Computed values

Calculations on C12H10HgSe2 (space group P21/c, #14) with r2SCAN+rVV10 yield an energy above hull (E_hull) of 177 meV/atom, a cohesive energy (E_coh) of 4.85 eV per atom, a volumetric mass density of 2.98 g/cm3 and a formation energy with SOC of 0.028 eV per atom.

Calculations on C10H10N2O8 (space group P-1, #2) with r2SCAN+rVV10 yield an energy above hull (E_hull) of 169 meV/atom, a cohesive energy (E_coh) of 5.04 eV per atom and a volumetric mass density of 1.80 g/cm3.